Calculated properties

According to r2SCAN on HSE06 geometries, the Ge–O complex (Ge_Si–O_i) in alpha-quartz O2Si (P3_221) (charge +2, spin 1, about C1 symmetry, nucleus: O with 2 Si at 1.57 to 1.65 Å, 3.32 Å from the atom with the most spin) (remark: in a test radical the isotropic part was over 25% off the all-electron value) has an isotropic ¹⁷O hyperfine coupling a of -4.85 MHz and an axial ¹⁷O hyperfine coupling b (A∥ = a + 2b) of -1.87 MHz.